According to vdW-DF, Ca2Au3Ag in Fmmm (remark: doubtful: it includes the strain energy of another functional's geometry) has a heat of formation of -0.66 eV atom⁻¹.